Computed values

| crystal | symmetry | system | functional | remark | result |
|---|---|---|---|---|---|
| HfZrO₄ | Pc, #7 | (Ti_Hf + Sr_Hf) complex, polar orthorhombic phase, Hf and Zr in alternate (001) planes, charge -1, spin 1/2, about C1 symmetry, nucleus: O with 1 O at 2.07 Å, 1 Hf at 2.08 Å, 1 Zr at 2.10 Å and 1 Sr at 2.33 Å, with the most spin | r2SCAN on HSE06 geometries | this charge is never the stable one; in a test radical the isotropic part was over 25% off the all-electron value | isotropic ¹⁷O hyperfine coupling a -85.7 MHz; axial ¹⁷O hyperfine coupling b (A∥ = a + 2b) -90.4 MHz |
| m-ZrO₂ | - | vanadium dopant on a zirconium site, net spin 1 μB at charge +2 and 0 μB at charge +1 | HSE | the same atoms are lower as another defect | mass-weighted displacement ΔQ between the charge states (+2/+1) 2.50 amu^½ Å; largest displacement of an atom between the charge states (+2/+1) 0.18 Å |
| H-covered Si(001)-2×1, strained by +1.5% in its plane | - | neutral Bi atom on Si's site, 2.44 nm² cell | HSE06-D3(BJ)//r2SCAN+rVV10 | r2SCAN+rVV10 missed its lab check; its electronic state is in doubt | segregation energy from the ninth atomic layer to the top atomic layer (negative if favourable) 0.41 eV; segregation energy from the ninth atomic layer to the second atomic layer (negative if favourable) -0.17 eV; segregation energy from the ninth atomic layer to the third atomic layer (between the dimer rows) (negative if favourable) -0.18 eV; segregation energy from the ninth atomic layer to the third atomic layer (under a dimer row) (negative if favourable) 0.14 eV; segregation energy from the ninth atomic layer to the fourth atomic layer (between the dimer rows) (negative if favourable) -0.12 eV; segregation energy from the ninth atomic layer to the fourth atomic layer (under a dimer row) (negative if favourable) 0.21 eV |
| ligand redistribution HfCl₄(g) + GeH₄(g) → HfHCl₃(g) + GeH₃Cl(g) | - | - | ωB97M-V//ωB97X-D3(BJ) | not checked against measurements | reaction enthalpy at 298 K 129.4 kJ/mol; Gibbs energy of reaction at 100 °C and 1 bar 118.7 kJ/mol; Gibbs energy of reaction at 200 °C and 1 bar 115.5 kJ/mol; Gibbs energy of reaction at 300 °C and 1 bar 112.3 kJ/mol; Gibbs energy of reaction at 400 °C and 1 bar 109.0 kJ/mol |
| wurtzite ZnO(101̄0) face after fluorination to 11.9 F atoms per nm² | - | Si atom (in H2ISi; bonded to 2 H and I, and to F of the surface) of reacted SiH2I2 (split into FH2ISi (with F from the slab, with no bond to the surface) and I (on Zn)), coverage 0.75 per nm² | HSE06 ΔSCF on r2SCAN+rVV10 geometries | not checked against measurements; the surface is metastable, as it has a lower form; other products may be lower | core-level Si 2p3/2 binding-energy shift (relative to Si bonded to 2 H and 2 I in gaseous SiH2I2) 0.44 eV |
| wurtzite GaN | P63mc | Sc on Ga's site next to a vacancy of N, charge -1, spin 1, about Cs symmetry, nucleus: Sc with 3 N at 2.11 to 2.13 Å, part of the defect and with the most spin | HSE | not checked against measurements; the ground state is unsure; the sign means little, as η is near 1 | quadrupole coupling eQVzz/h of ⁴⁵Sc -10.3 MHz; field-gradient asymmetry η 0.93 |
| SiHCl₃* → SiHCl₂* + Cl* step on Si-terminated NbSi₂(101̄2) at a N(CH₃)₂ precoverage of 3.9 nm⁻² | - | 1.53 nm² cell | harmonic transition-state theory on optB88-vdW//rev-vdW-DF2 | the same calculation in rev-vdW-DF2 missed its lab check on clean surfaces' barriers; the barrier may be too low, as DFT didn't follow the whole path | log10 of the forward rate constant in s⁻¹ (200 °C) -1.0; log10 of the forward rate constant in s⁻¹ (300 °C) 1.4; log10 of the forward rate constant in s⁻¹ (400 °C) 3.1; log10 of the reaction probability per collision from the gas (300 °C, if the layer doesn't block it) -10.1 |
| Ti(cyclo[CCHCHCHCHCH]) adsorbed on Si/Ti-terminated C54-TiSi2(131) (axes a < b < c) | - | - | rev-vdW-DF2 | - | longest C-C bond length within the adsorbate 1.49 Å |
| Mo(110), with half a layer of O in threefold hollows (2×1) | - | surface Mo atom (bonded to 2 O and 10 Mo, and to Cl of the adsorbate; 1.1 Å below the adsorbate-free surface's top heavy atom; one of 2 alike) beside intact adsorbed WCl5, coverage 0.89 per nm² | r2SCAN ΔSCF on r2SCAN+rVV10 geometries | its lab check passed, but had no case like this; partly dissociated, with a bond stretched by over 18%; at best metastable, as a reacted form is lower; may include a change of magnetic state | core-level Mo 3d5/2 binding energy (from the Fermi level, calibrated to one measured line) 228.28 eV; core-level Mo 3d5/2 binding-energy shift (relative to the substrate's own line) 0.38 eV; final-state (screening) part of the Mo 3d5/2 shift (relative to the substrate's own line) -0.09 eV |
| the aqueous cleavage of the Si-N bond of SiF3-NHSiH3 (a cluster model of silicon nitride) by water | - | 1 further explicit water, in pure water, associative path | PBE0-D3(BJ)/SMD//B3LYP-D4 | this method missed its lab check; ωB97M-V's Si-N barriers are far below those from measured etch rates | Gibbs energy barrier at 25 °C (largest rise from the reactants or any minimum reached first) 55.7 kJ/mol; log10 of the Eyring rate per bond in s⁻¹ (25 °C, in pure water) 3.0 |
| Ir(111) (clean surface) | - | ordered monolayer of the carboxylic acid C7H6O2 (R-COOH → RCOO* + ½ H2, R = phenyl), 4.49 molecules per nm², 2 per cell | BEEF-vdW on rev-vdW-DF2 geometries | not checked against measurements; a thicker slab probably binds a little more strongly | reaction energy per molecule (from the uncoated surface and the gas, negative if favourable) -0.63 eV |
| an intermediate of the gas-phase ligand exchange PtH2(CH3)Cp + AlH3 → PtH3Cp + AlH2(CH3) | - | singlet, with both the old and the new bonds | PW6B95-D3(BJ)//ωB97X-D3(BJ) | not checked against measurements | enthalpy at 298 K relative to the separated reactants -25.5 kJ/mol |
| Cu(111) surface, no adsorbates or surface termination groups | - | reaction ZnEt* → Zn* + Et* (further dissociation; following ZnEt2 → ZnEt* + Et*; the grafted Zn is bonded to three Cu of the surface), 0.88 nm² cell | r2SCAN+rVV10 | other bonds change too | Bader charge of the reacting Cu atom at the transition state 0.15 e; Bader charge of the reacting Zn atom at the transition state 0.31 e; Bader charge of the reacting C atom at the transition state -0.25 e |
| amorphous InGaZnO₄ slab bearing 6.9 OH per square nanometer of surface | - | band of the antisymmetric Si-O stretch of O bonded to Ga and Si (one mode per cell) at the reacting site after the step O-H* + O-Si(SiCl3)Cl2* → (O)2Si(SiCl3)Cl* + HCl (earlier: Si2Cl6 binds at O-H and loses Cl as HCl; SiCl3 = trichlorosilyl), 1.2 nm² cell | r2SCAN+rVV10 | not checked against measurements; one small patch, and a learned potential made the glass; the product may have lower forms | infrared intensity (per cell, field normal to the surface) 4.4 km/mol |
| alpha-quartz GeO2 | P3121 | Al on Ge's site next to a vacancy of O, charge +1, atom: Al with 4 O at 1.70 to 1.97 Å, part of the defect | HSE06 ΔSCF on r2SCAN geometries | such values missed their lab check, which had only other elements | core-level Al 2p binding-energy shift (relative to Al on Ge's site at charge -1) 1.85 eV |
| amorphous In-Ga-O with In:Ga = 1:5 | - | Ga atom (bonded to 4 O; 2.83 Å from the defect) at interstitial H (charge -1; as a hydroxyl; nearest metals Ga at 2.6 Å, Ga at 2.7 Å, Ga at 2.8 Å, Ga at 2.9 Å and Ga at 3.0 Å) | r²SCAN | such values missed their lab check; a learned potential made the glass; metals trap two of the electrons, and in HSE06 such forms are almost never as stable as charge +1; includes a lasting rearrangement of the glass | quadrupole coupling C_Q of ⁷¹Ga 25.1 MHz; field-gradient asymmetry η 0.11 |